At the PBEsol level, Mn$_{2}$CoGe (No. 216) (+4.5% shear strain between [110] and [001]) (remark: doubtful) shows a calculated band gap of 0.00 eV.

At the PBEsol level, LaPdP (No. 194) (remark: without LO-TO splitting) shows a maximum zone-center phonon frequency (no LO-TO splitting) of 287 cm-1.

At the HSE06 level, SrCO3 (R3m) shows an a of 5.138 Å, a cell length c of 8.620 Å, a density of 3.732 g/cm3, a mean nearest-neighbour distance of 1.538 Å, a min. Sr–1NN distance of 2.555 Å and a longest Sr–neighbour distance in the first coordination sphere of 2.746 Å. Experiment gives SrCO3 (orthorhombic, Pnma) a density of 3.785 g/cm³.

At the HSE06+D3 level, SnBr$_{4}$ (No. 215) (on the lattice of SnCl4) shows a mean nearest-neighbour distance of 2.442 Å and a mean first-shell distance ⟨R⟩ for the Br site of 2.442 Å.

According to HISS, PdPt$_{2}$Bi$_{2}$ (No. 166) has a calculated band gap of 0.00 eV.

At the HSE12s level, TaVRu$_{2}$ (No. 123) (on the lattice of ZrVRu2) shows an electronic DOS in a window of about ±0.2 eV centered on the Fermi energy of 0.313 states/eV per atom, a spin polarization near the Fermi level of 59.15 % and a maximum spin magnetic moment on a single atom of 2.062 Bohr magnetons.

At the PET-MAD-S 1.6 (machine-learned potential) level, In$_{3}$Al$_{3}$P$_{5}$Sb (No. 156) shows an atomic volume of 24.3 Å³/atom.

According to PET-OMat-S (machine-learned potential), LiInS$_{2}$ (No. 115) has a formation energy from the elements of -0.95 eV/atom.

At the LDA (VWN) level, TiVGe$_{2}$Si$_{2}$ (No. 22) shows an electronic DOS in a window of about ±0.2 eV centered on the Fermi energy of 0.364 states/eV per atom.

According to r2SCAN, ZrS2 (Fd-3m) has an atomic volume of 23.9 Å³/atom.

At the LAK level, VAl (No. 11) shows an electronic DOS in a window of about ±0.2 eV centered on the Fermi energy of 0.555 states/eV per atom and a ⟨v$_{F}$⟩ of 3.200 10⁵ m/s.

According to r2SCAN, MgAg$_{2}$SnS$_{4}$ (No. 111) (-1% biaxial strain in the (001) plane) has an atomic volume of 23.7 Å³/atom.